With HSE06 ΔSCF on r2SCAN+rVV10 geometries, we obtain for a surface Ga atom (bonded to 3 O, and to N of the adsorbate; 0.2 Å below the adsorbate-free surface's top heavy atom; one of 2 alike) beside the adsorbed product of the step Hf(NMe2)4 → Hf(NMe2)3* + NMe2* on clean (010) surface of β-Ga2O3 (0.73 nm⁻² coverage) (remark: its lab check passed, but had no case like this; the surface is metastable, as it has a lower form; the product may have lower forms) a gallium 2p3/2 core-electron binding energy shift (ΔCEBE) from the same level in the substrate of 0.10 eV.
Calculations on a surface Ga atom (bonded to 3 As, and to O of the adsorbate; 2.6 Å below the adsorbate-free surface's top heavy atom) beside intact adsorbed O2 on bare In0.5Ga0.5As(110) (coverage 0.69 per nm²) with HSE06 ΔSCF on r2SCAN+rVV10 geometries (remark: its lab check passed, but had no case like this; the alloy is an ordered stand-in; a bond of the surface opens) yield a gallium 2p3/2 core-electron binding energy shift (ΔCEBE) from the same level in the substrate of 0.13 eV.
With PBEsol ΔSCF on r2SCAN+rVV10 geometries, we obtain for a Ga atom (bonded to 3 C, and to N of the surface) of intact adsorbed GaMe3 on bare GaN(10-10) surface (1.01 nm⁻² coverage) (remark: its lab check passed, but had no case like this; at best metastable, as a reacted form is lower) a gallium 2p3/2 core-electron binding energy shift (ΔCEBE) from the same level in the substrate of -0.68 eV.
With r2SCAN ΔSCF on r2SCAN+rVV10 geometries, we obtain for a surface Ga atom (bonded to 3 As, and to I of the adsorbate; 0.2 Å below the adsorbate-free surface's top heavy atom) beside reacted SiH2I2 (split into H2ISi (on As) and I (on Ga)) on bare GaAs(110) surface (0.74 nm⁻² coverage) (remark: its lab check passed, but had no case like this; other products may be lower) a gallium 2p3/2 core-electron binding energy shift (ΔCEBE) from the same level in the substrate of 0.19 eV, a Ga 2p3/2 initial-state shift vs. the substrate line of -0.06 eV and a final-state component of the Ga 2p3/2 CLS (referenced to the substrate line) of 0.25 eV.